DFT results

Formula, Space group, Theory, net magnetization [Bohr magnetons per atom]
Mg2Ga5, I4/mmm, r2SCAN, 0.00
Cd2Zn2TeSe3, C2, HSEsol, 0.00